Calculated properties

PBEsol run on monoclinic Sr4Al2Ge2AsP (space group Pm, no. 6) finished: median optical transition energy E_med = 2.159 eV
TPSS run on 2H-silver aluminium oxide, (11-20) biaxial strain, ε = -1.2% finished: median optical transition energy E_med = 4.928 eV, elastic strain energy = 4.566 meV/atom, mean biaxial stress (tension positive) = -5.311 GPa
HSEsol run on orthorhombic copper aluminium disulphide (space group Pmn21, no. 31) finished: median optical transition energy E_med = 6.983 eV
r2SCAN run on triclinic Al2SSeTe (space group P1, no. 1) finished: median optical transition energy E_med = 5.946 eV